compound; space group; system; theory; incompressibility [GPa]
Au2BaP4; Fddd; -; r²SCAN; 45
TlNi2SbTe2; P63/mmc; -; r²SCAN; 57
VMgO3; Cmcm; -; r2SCAN+rVV10; 122
Co2Mn2N; P4/mmm; -; r²SCAN; 173
half-Heusler CoHfSb; -; -; r²SCAN; 153
MgB; P63/mmc; -; r²SCAN; 95
Zn4RbP3; P4/mmm; -; r2SCAN+rVV10; 46
WRe5B2; Amm2; -; r²SCAN; 387
Bi2LuTlO4I2; P4/mmm; -; r2SCAN+rVV10; 61
CsPbBr2Cl; Pnma; -; r2SCAN+rVV10; 23
K4Rb3Cs2As3; P-3m1; -; r2SCAN+rVV10; 17
NiLiN; P4/mmm; -; r²SCAN; 97
RbNa5O3; P3m1; -; PBE; 18
magnesium cobaltite; Fd-3m; -; r2SCAN+U; 214
Zn4CuAs3; Cm; -; r2SCAN+rVV10; 68
ScOsSi; P-62m; -; r²SCAN; 193
PdHf; Cmcm; -; PBE; 147
Mo2Ti3Ba2O9; P4/mmm; without spin polarization; PBE; 180
Cs2LiCoC6N6; Fm-3m; without spin polarization; r2SCAN+rVV10; 32
CsPSO6; P21; -; r2SCAN+rVV10; 21
PtAl2Te4; I4/m; -; r²SCAN; 23
GaPt2Y; P63/mmc; -; PBE; 130
AuGd2; Pnma; -; r²SCAN; 60
FeMoP; Pnma; without spin polarization; r²SCAN; 291